Calculated properties

Task: estimate the PBEsol result for neutral tantalum on the gallium site in cadmium gallium tantalum phosphide (Cd₂GaTaP₄) in No. 25 (32 atoms/cell).
Answer: mean radial displacement of the defect's first coordination shell (positive outward) 0.002 Å and largest host-atom relaxation distance 0.082 Å

Q: What does PBE+D3(BJ) give for W₂TiVS₅Te₃ in No. 8 (remark: doubtful)?
A: The electronic DOS in a window of about ±0.4 eV centered on the Fermi energy is 0.518 states/eV per atom.

Task: estimate the r2SCAN result for monoclinic hafnium dioxide(001) (slab thickness = 10.5 Å) (remark: doubtful: a label or description may not fit the structure that was computed).
Answer: ionization potential 7.5 eV

Q: What does PBE+D3 give for BiCuSeO(100) in No. 129 (slab thickness = 7.9 Å)?
A: The theoretical direct band gap is 0.510 eV.

Task: estimate the r2SCAN result for the (100) surface of RuB2 in Pmmn (4.3 Å film).
Answer: electronic DOS in a window of about ±0.2 eV centered on the Fermi energy 0.386 states/eV per atom

Q: What does optB88-vdW give for NbMoS₃Se in No. 156?
A: The electronic DOS in a window of about ±0.4 eV centered on the Fermi energy is 0.362 states/eV per atom.

Task: estimate the PBEsol result for a (110) film of AlCu (about 14 Å thick, with In for the outermost Al).
Answer: mean nearest-neighbour distance 2.549 Å, distance between the outermost atomic planes 13.18 Å and distance from a substituted site to the nearest host atom in the film 2.677 Å

Task: estimate the PBEsol result for the (010) facet of yttrium aluminum oxide (Y₃AlO₆) in No. 8 (slab thickness = 6.9 Å).
Answer: surface energy γ 0.8 J/m2

Task: estimate the PET-OMAD-S (machine-learned potential) result for the (001) surface of Cu in Fm-3m (14.3 Å film).
Answer: surface energy γ 1.9 J/m2
When Cu (Fm-3m) is measured, the mean surface energy is 1.65 J/m² (solid-vapor).

Q: What does SCAN give for intermetallic TaMo in No. 221 (remark: doubtful: it includes the strain energy of another functional's geometry)?
A: The mixing energy relative to Mo and Ta in the Im-3m structure is -203.7 meV per atom.

Task: estimate the PBE result for substitutional indium in Pd (palladium) (1 out of 27) (remark: doubtful).
Answer: electronic DOS in a window of about ±0.4 eV centered on the Fermi energy 1.426 states/eV per atom

Task: estimate the PBEsol result for a neutral Se vacancy in Li2Mg3As2Se in P4/mmm (32-atom cell, from the pure elements).
Answer: E_form 3.2 eV